Task: estimate the DFT-PBEsol result for MoCa$_{3}$O$_{6}$ [R$\bar{3}$].
Answer: bulk modulus 116 GPa